WC gives L10 PdPt (P4/mmm) (remark: doubtful) a near-Fermi-level density of states (DOS, window half-width ≈ 0.4 eV) of 1.523 states/eV per atom. DFT-LDA predicts that a neutral As-on-Sb antisite in InGaAsSb (R3m, #160) (28-atom cell) has a near-Fermi-level density of states (DOS, window half-width ≈ 0.4 eV) of 0.122 states/eV per atom. AM05 predicts that a Mn substitutional on Co in Ti$_2$FeCo (P4/mmm, #123) (25% Mn) has a near-Fermi-level density of states (DOS, window half-width ≈ 0.4 eV) of 0.674 states/eV per atom, an electron spin polarization in an energy window around E$_F$ of 12.71 %, a total spin magnetic moment of the cell of 1.103 μB and a largest local magnetic moment (spin contribution) of 0.387 μB. DFT (PBEsol) gives Hg substituting for Al (next to 6 Al and 6 Ti) in TiNbAlC (P-6m2) (1 in 8) a near-Fermi-level density of states (DOS, window half-width ≈ 0.4 eV) of 0.348 states/eV per atom. DFT (PBE) predicts that a neutral Al-on-Ru antisite in LaAlRu (Imma, #74) (under +2.25% of biaxial strain in the (001) plane (on the ordered crystal's own axes), 24-atom cell) has a near-Fermi-level density of states (DOS, window half-width ≈ 0.4 eV) of 0.695 states/eV per atom. DFT (PBE) gives HfZrTi$_2$N$_4$ (I4/mmm, #139) a near-Fermi-level density of states (DOS, window half-width ≈ 0.4 eV) of 0.411 states/eV per atom. rev-vdW-DF2 gives a neutral native Ge interstitial in Sn$_2$SiGe$_3$ (P3m1, #156) (24-atom cell) a near-Fermi-level density of states (DOS, window half-width ≈ 0.4 eV) of 0.174 states/eV per atom. DFT (PBEsol) gives a 2D sheet of Ge2TeSSe2 a near-Fermi-level density of states (DOS, window half-width ≈ 0.4 eV) of 0.341 states/eV per atom. DFT (PBEsol) gives a neutral Mn-on-As antisite in LiMnAs (P4/nmm) (24-atom cell) a near-Fermi-level density of states (DOS, window half-width ≈ 0.4 eV) of 0.491 states/eV per atom, a total spin magnetic moment of the cell of 0.003 μB and a largest local magnetic moment (spin contribution) of 3.451 μB. revPBE predicts that Cd substituting for Au in PdAu (R-3m) (under +0.8% of biaxial strain in the (0001) plane ({111} on the underlying cubic axes), 1 in 16) has a near-Fermi-level density of states (DOS, window half-width ≈ 0.4 eV) of 0.575 states/eV per atom. DFT (PBE) gives a neutral Cu-on-Au antisite in AuCuSn2 (P-6m2) (32-atom cell) (remark: doubtful) a near-Fermi-level density of states (DOS, window half-width ≈ 0.4 eV) of 0.303 states/eV per atom. r2SCAN meta-GGA predicts that Zn$_3$Pb (Pm$\bar{3}$m, #221) has a near-Fermi-level density of states (DOS, window half-width ≈ 0.4 eV) of 0.384 states/eV per atom. DFT (PBE) predicts that a Ga substitutional on Si (next to 4 Ge, 5 Ni and 1 Pt) in Pt$_2$Ni$_2$GeSi$_3$ (P4mm, #99) (under -2% of biaxial strain in the (001) plane, 1 in 12) has a near-Fermi-level density of states (DOS, window half-width ≈ 0.4 eV) of 0.254 states/eV per atom. r2SCAN meta-GGA predicts that a C substitutional on N (next to 1 Hf and 5 Ti) in Hf$_2$Ti$_3$N$_5$ (I4/mmm, #139) (1 in 25) has a near-Fermi-level density of states (DOS, window half-width ≈ 0.4 eV) of 0.374 states/eV per atom. r2SCAN meta-GGA predicts that HfFe2 (Fd-3m) has a near-Fermi-level density of states (DOS, window half-width ≈ 0.4 eV) of 0.461 states/eV per atom, an electron spin polarization in an energy window around E$_F$ of -0.04 % and a largest local magnetic moment (spin contribution) of 2.469 μB. DFT (PBE) predicts that Zr$_6$CN$_5$ (Cmmm, #65) has a near-Fermi-level density of states (DOS, window half-width ≈ 0.4 eV) of 0.295 states/eV per atom.